| Formula | Case | Method | Remark | Quadrupole coupling C_Q of ²H [MHz] | Field-gradient asymmetry η |
|---|---|---|---|---|---|
| amorphous InGaZnO4 | H atom (neighbours Zn at 1.72 Å (which has 4 O), In at 1.94 Å (5 O); nearest O at 2.50 and 2.52 Å) at an O vacancy holding one H (charge +1; as H on metal; the missing O was bonded to 3 In and 1 Zn; nearest metals Zn at 2.1 Å, In at 2.1 Å, In at 2.6 Å, In at 2.8 Å and Ga at 3.0 Å) | HSE06 on r2SCAN geometries | such values missed their lab check, which had only other elements; a learned potential made the glass; the structure isn't a minimum in HSE06; the sign means little, as η is near 1 | 0.038 | 0.93 |